DFT results

Formula	System	Method	Remark	σ$_{ion}$ (total, electron impact, 8 eV) [Å²]	σ$_{ion}$ (total, electron impact, 10 eV) [Å²]	σ$_{ion}$ (total, electron impact, 12 eV) [Å²]	σ$_{ion}$ (total, electron impact, 15 eV) [Å²]	σ$_{ion}$ (total, electron impact, 20 eV) [Å²]	σ$_{ion}$ (total, electron impact, 30 eV) [Å²]
gaseous Fe(C4H6)(CO)2	name: (butadiene)dicarbonyliron	binary-encounter-Bethe (BEB) theory on Hartree-Fock orbitals with an ωB97M-V threshold	not checked against measurements; Hartree-Fock's electronic state may differ from DFT's; a ground state's spin is unsure	0.0556	0.592	1.19	2.26	4.92	9.98
gaseous Ti(NEt2)	name: (diethylamido)titanium	binary-encounter-Bethe (BEB) theory on Hartree-Fock orbitals with an ωB97M-V threshold	not checked against measurements; its ionization threshold is unsure; Hartree-Fock's electronic state may differ from DFT's; a ground state's spin is unsure	1.12	2.07	3.04	4.77	8.29	13.2
gaseous TaHF	name: fluorohydridotantalum	binary-encounter-Bethe (BEB) theory on Hartree-Fock orbitals with an ωB97M-V threshold	not checked against measurements; Hartree-Fock's electronic state may differ from DFT's; a ground state's spin is unsure	0.0199	0.416	0.993	2.03	3.44	5.24
gaseous RuI(CO)4	name: tetracarbonyliodoruthenium	binary-encounter-Bethe (BEB) theory on Hartree-Fock orbitals with an ωB97M-V threshold	not checked against measurements; Hartree-Fock's electronic state may differ from DFT's	0.0349	0.583	1.82	3.87	6.94	12.7
gaseous Ir(C5Me5)(C2H4)	name: (ethylene)(pentamethylcyclopentadienyl)iridium	binary-encounter-Bethe (BEB) theory on Hartree-Fock orbitals with an ωB97M-V threshold	not checked against measurements; Hartree-Fock's electronic state may differ from DFT's	0.469	1.38	3.09	6.18	13.6	24.6
gaseous Al(vinyl)Cl	name: chloro(vinyl)aluminium	binary-encounter-Bethe (BEB) theory on Hartree-Fock orbitals with an ωB97M-V threshold	not checked against measurements	0.0486	0.426	0.958	2.47	5.13	8.54
gaseous Ru(EtCp)Et(CO)2	name: dicarbonyl(ethyl)(ethylcyclopentadienyl)ruthenium	binary-encounter-Bethe (BEB) theory on Hartree-Fock orbitals with an ωB97M-V threshold	not checked against measurements; Hartree-Fock's electronic state may differ from DFT's	0.00237	0.540	1.59	3.93	9.81	19.6
gaseous Hf(MeCp)(NMe2)	name: (dimethylamido)(methylcyclopentadienyl)hafnium	binary-encounter-Bethe (BEB) theory on Hartree-Fock orbitals with an ωB97M-V threshold	not checked against measurements; Hartree-Fock's electronic state may differ from DFT's; a ground state's spin is unsure; spin-contaminated	1.09	2.58	4.36	7.01	12.4	20.1
gaseous Co(CO)	name: carbonylcobalt	binary-encounter-Bethe (BEB) theory on Hartree-Fock orbitals with an ωB97M-V threshold	not checked against measurements; Hartree-Fock's electronic state may differ from DFT's; spin-contaminated	0.312	0.856	1.32	1.90	2.78	4.26
gaseous RhCp(CO)(CNMe)	name: carbonyl(cyclopentadienyl)(methyl isocyanide)rhodium	binary-encounter-Bethe (BEB) theory on Hartree-Fock orbitals with an ωB97M-V threshold	not checked against measurements; Hartree-Fock's electronic state may differ from DFT's	0.361	1.09	2.30	4.45	9.08	16.7
gaseous TaCl3(OEt)	name: trichloro(ethoxo)tantalum	binary-encounter-Bethe (BEB) theory on Hartree-Fock orbitals with an ωB97M-V threshold	not checked against measurements; Hartree-Fock's electronic state may differ from DFT's	0.0847	0.323	0.530	2.00	6.43	12.7
gaseous Ru(tBu-dad)	name: (1,4-di-tert-butyl-1,4-diazabutadiene)ruthenium	binary-encounter-Bethe (BEB) theory on Hartree-Fock orbitals with an ωB97M-V threshold	not checked against measurements; its ionization threshold is unsure; Hartree-Fock's electronic state may differ from DFT's; a ground state's spin is unsure	0.999	1.99	3.23	6.29	13.7	24.6
gaseous ZrCpH2	name: (cyclopentadienyl)dihydridozirconium	binary-encounter-Bethe (BEB) theory on Hartree-Fock orbitals with an ωB97M-V threshold	not checked against measurements; Hartree-Fock's electronic state may differ from DFT's	0.258	0.712	2.08	4.15	7.70	12.4
gaseous Mo(EtCp)(CO)2	name: dicarbonyl(ethylcyclopentadienyl)molybdenum	binary-encounter-Bethe (BEB) theory on Hartree-Fock orbitals with an ωB97M-V threshold	not checked against measurements; its ionization threshold is unsure; Hartree-Fock's electronic state may differ from DFT's	0.132	0.984	2.38	4.49	9.39	17.3
gaseous Zn(NiPr2)	name: (diisopropylamido)zinc	binary-encounter-Bethe (BEB) theory on Hartree-Fock orbitals with an ωB97M-V threshold	not checked against measurements	0.149	0.765	1.43	3.16	7.57	14.1
gaseous Ni(CO)(PMe3)	name: carbonyl(trimethylphosphine)nickel	binary-encounter-Bethe (BEB) theory on Hartree-Fock orbitals with an ωB97M-V threshold	not checked against measurements; its ionization threshold is unsure; Hartree-Fock's electronic state may differ from DFT's	0.226	0.532	1.16	2.40	5.80	11.5
gaseous W(NMe2)	name: (dimethylamido)tungsten	binary-encounter-Bethe (BEB) theory on Hartree-Fock orbitals with an ωB97M-V threshold	not checked against measurements; Hartree-Fock's electronic state may differ from DFT's	0.505	1.37	2.59	4.23	6.96	10.6
gaseous W(OH)	name: hydroxotungsten	binary-encounter-Bethe (BEB) theory on Hartree-Fock orbitals with an ωB97M-V threshold	not checked against measurements; Hartree-Fock's electronic state may differ from DFT's; a ground state's spin is unsure	0.104	0.668	1.48	2.59	4.17	6.05
gaseous Fe(PF3)2	name: bis(trifluorophosphine)iron	binary-encounter-Bethe (BEB) theory on Hartree-Fock orbitals with an ωB97M-V threshold	not checked against measurements; Hartree-Fock's electronic state may differ from DFT's	0.0730	0.471	0.853	1.46	2.71	6.51
gaseous MnCp(NH2)	name: amido(cyclopentadienyl)manganese	binary-encounter-Bethe (BEB) theory on Hartree-Fock orbitals with an ωB97M-V threshold	not checked against measurements; Hartree-Fock's electronic state may differ from DFT's	0.0526	0.662	1.69	3.20	6.46	11.4
gaseous Mg(OEt)	name: ethoxomagnesium	binary-encounter-Bethe (BEB) theory on Hartree-Fock orbitals with an ωB97M-V threshold	not checked against measurements	0.211	0.798	1.51	2.68	4.87	7.75
gaseous Fe(NO)	name: nitrosyliron	binary-encounter-Bethe (BEB) theory on Hartree-Fock orbitals with an ωB97M-V threshold	not checked against measurements; its ionization threshold is unsure; Hartree-Fock's electronic state may differ from DFT's; a ground state's spin is unsure; spin-contaminated	0.190	0.636	1.14	1.86	2.94	4.60
gaseous Mo(C4H6)(CO)3	name: (butadiene)tricarbonylmolybdenum	binary-encounter-Bethe (BEB) theory on Hartree-Fock orbitals with an ωB97M-V threshold	not checked against measurements; Hartree-Fock's electronic state may differ from DFT's	0.188	1.27	2.49	4.30	8.14	14.9
gaseous RuCp2	name: bis(cyclopentadienyl)ruthenium	binary-encounter-Bethe (BEB) theory on Hartree-Fock orbitals with an ωB97M-V threshold	not checked against measurements; Hartree-Fock's electronic state may differ from DFT's	0.403	1.73	3.67	6.56	12.2	20.3